DFT results

La3AsTe6 [Cmc21, #36] / r²SCAN+rVV10 / mean Bader basin volume (La): 23.9 Å³ / mean Bader basin volume (As): 25.7 Å³ / mean Bader basin volume (Te): 43.9 Å³